DFT results

aluminum sulfide (201̄) in C2/m was studied in DFT-r2SCAN, where its surface energy σ equals 0.2 J m-2.